When a B atom occupying a Be lattice site (BBe) in α-BeBr₂ (25% B) is calculated with HSE06@PBE (remark: doubtful: the cells may differ in a second way, such as a distortion that only some of them made, so their differences needn't come from the stated change), the calculated widest gap near the Fermi level is 2.623 eV and the calculated gap between filled and empty levels is 1.411 eV.